Simulation summary

Crystal  Symmetry  Functional  Remark  Frequency of the lowest Γ-point optical mode (negative values denote imaginary frequencies) [cm^-1]
In2 N7 Sc3 Y2  Imm2, no. 44  PET-MAD-S 1.6+D3(BJ) (machine-learned potential)  -  92.87
α-CoI2  P-3m1  DFT (LDA)  not the ground state; doubtful  103.6
Co2ZrSn2  I4/mmm  MACE-MPA-0 (machine-learned potential)  -  -33.75
β-InSe  -  vdW-DF-cx  -  25.21